First-principles data

We ran PET-MAD-S 1.6+D3(BJ) (machine-learned potential) on a neutral vacancy on the selenium sublattice in MgSSe2Zn2 (No. 119) (54-atom cell, μi = μi(pure element)) and found that its E_form is 4.26 eV.

When a bismuth-for-silicon substitution in tantalum disilicide (No. 151) (1 in every 18 substituted) is calculated with HSE06 hybrid DFT, the density of states within about 0.4 eV of the Fermi energy is 0.247 states/eV per atom.

When B2Nb5P (No. 140) is calculated with DFT (PBEsol), the density of states within about 0.4 eV of the Fermi energy is 0.296 states/eV per atom, the GH is 168.3 GPa, the Young's modulus E in the Hill approximation is 411.0 GPa, the elastic modulus C11 is 484.6 GPa, the elastic modulus C12 is 120.6 GPa and the elastic modulus C13 is 141.7 GPa.

We ran SG4 on the (010) surface of Cs2CaClI3 (Immm) (12.1 Å film) and found that its valence band maximum below the vacuum level is 5.47 eV.

We ran HSEsol+SOC on BaCu2Si (No. 59) and found that its density of states within about 0.2 eV of the Fermi energy is 0.271 states/eV per atom.

When BBi2Sc4 (No. 139) is calculated with N12, the density of states within about 0.4 eV of the Fermi energy is 0.632 states/eV per atom.

When Ga3InIr4La2 (No. 115) is calculated with DFT (PBEsol), the heat of formation is -0.63 eV atom⁻¹.

When an antimony-for-tin substitution in GeSi2Sn (No. 115) (1 in every 8 substituted) is calculated with DFT (PBEsol), the unit-cell parameter a is 4.078 angstrom, the lattice parameter c is 5.792 angstrom, the mean dopant–neighbour distance over the 4 closest atoms is 2.598 angstrom and the lattice volume change on a per-atom basis is 0.259 %.